Calculated properties

Calculations on Ba2AsTaO6 [Fm-3m] with hybrid DFT (HSE06) yield a volume of 14.2 Å³ per atom.